DFT results

crystal, system, theory, remark, result
AlF3 in the amorphous phase, "ligand transfer F* + Hhfac → hfac* + HF, which hands hfac to a top Al atom (originally bonded to 5 F), 1.39 nm² surface cell", transition-state theory on RPBE//r²SCAN+rVV10, r2SCAN+rVV10 missed its lab check on barriers; a higher saddle may lie on the way; a lower path may exist; one site of one small amorphous model; the barrier may be largely the molecule's release from another site; the products lie above the transition state, "log10 k (k in s⁻¹) at 150 °C, starting from the adsorbed state -5.9; log10 k (k in s⁻¹) at 250 °C, starting from the adsorbed state -2.1; log10 k (k in s⁻¹) at 350 °C, starting from the adsorbed state 0.4"
180°-twisted ZrSe2 bilayer shifted halfway from AbC AcB to AbC BaC stacking, "compressed along the stacking direction at 4 GPa, stacking written bottom first, anions in caps", rev-vdW-DF2, not checked against measurements; sensitive to the choice of valence shells, ΔE (ΔH) relative to AbC AcB stacking 36.73 meV per unit cell; distance from the top atomic plane of the lower layer to the bottom atomic plane of the upper layer 2.785 Å